Simulation summary

formula  symmetry  system  functional  electron work function [eV]
tetragonal Ag3In8Ga(112) surface  P422  -  DFT (PBEsol)  4.09
orthorhombic YZn3(101) surface  Pnma  -  r2SCAN meta-GGA  3.67
cubic PaRu3C(310) surface  Pm-3m  -  r2SCAN+rVV10  4.05
trigonal FeCoAl(11-20) surface  P3m1  -  r2SCAN meta-GGA  4.66
orthorhombic NbTcB3(170) surface  Cmcm  -  r2SCAN meta-GGA  4.60
tetragonal V2MoSi(212) surface  P42/mmc  -  r2SCAN meta-GGA  4.01
ScB3  P6/mmm  (20-21) surface  r2SCAN meta-GGA  2.68
hexagonal CaZn2(10-10) surface  P63/mmc  -  r2SCAN meta-GGA  2.82
Cs4BaP  P4/nmm  (102) surface  r2SCAN meta-GGA  1.94
cubic Co3Ge4Si3(111) surface  Im-3m  non-spin-polarized  r2SCAN meta-GGA  4.45
ScVCoB6  Pmma  (013) surface, no spin  r2SCAN meta-GGA  4.54
Sc5SiTe5  C2/m  (001) surface  r2SCAN+rVV10  4.56